DFT results

When Ga24Ge5O46(CO2) (P2/m) is calculated with r2SCANh, the calculated E_gap with SO coupling is 3.21 eV, the crystallographic density Dx is 5.57 g/cm3 and the E_hull (compound itself excluded from the hull) is 69 meV per atom.
We ran HSE06 on YBi15O24 (Pm) and found that its calculated E_gap with SO coupling is 2.44 eV.
When Al12LaN24Sc11 (#6) is calculated with HSE06, the calculated E_gap with SO coupling is 3.83 eV, the crystallographic density Dx is 3.61 g/cm3 and the E_hull (compound itself excluded from the hull) is 210 meV per atom.
We ran HSEsol on Sr16Zn7SnP16 (P1) and found that its calculated E_gap with SO coupling is 0.87 eV, its crystallographic density Dx is 4.04 g/cm3 and its E_hull (compound itself excluded from the hull) is 29 meV per atom.